Simulation summary

Mg2Ta2Ir3 (space group R-3m, no. 166) by HISS -> density of states within about 0.4 eV of the Fermi level 0.264 states/eV per atom
Hf2GaC (space group R-3m, no. 166), (11-20) surface, 9.8 Å thick by PBEsol -> surface energy 2.60 J/m2
SrSnS2 (space group Pmn21, no. 31), (100) surface, 10.4 Å thick by PBEsol -> ionization energy 3.85 eV
BaMnIrAs2 (space group I-4m2, no. 119), (100) surface, 3.9 Å thick by r2SCAN (remark: not the ground state) -> net magnetic moment 0.89 μB/atom
tetragonal Cu3AsS4, Mn at the As position, 1 in every 5 substituted by HSE06 -> net spin moment of the cell 2.096 μB, largest spin moment on one atom 3.862 μB
Tl2Cu2HfS4 (space group C2/m), (010) surface, 7.4 Å film by PBEsol -> surface energy 0.50 J/m2
In2TeS, Se at the S position in a sheet, 1 in every 9 substituted by r2SCAN (remark: doubtful) -> electron affinity 4.63 eV
Rb2MgCl2Br2 (space group I4/mmm, no. 139) by PBEsol -> volume 30.0 Å³/atom
Co2PdNi (space group P-6m2), (11-20) surface, 6.4 Å film by PBEsol -> net magnetic moment 1.17 μB/atom
NaLiMnI2Br2 (space group C2, no. 5) by r2SCAN (remark: doubtful: two programs disagree under PBEsol) -> mean electron effective mass 4.10 m_e
RhBi2 (space group P-1, no. 2), (110) surface, 9.7 Å thick by MVS -> density of states within about 0.2 eV of the Fermi level 0.336 states/eV per atom
Si3Ge2Sn (space group I-4m2, no. 119), neutral vacancy on the Sn sublattice, supercell size: 30 atoms, reference: pure elements by LDA (remark: doubtful: it includes the strain energy of another functional's geometry) -> formation energy 1.77 eV